Crystal  Symmetry  System  Theory  Cleavage energy [J m⁻²]
InSbSe3  Cmc21, orthorhombic  sheet, 2L  PET-MAD-S 1.6+D3(BJ) (machine-learned potential)  0.32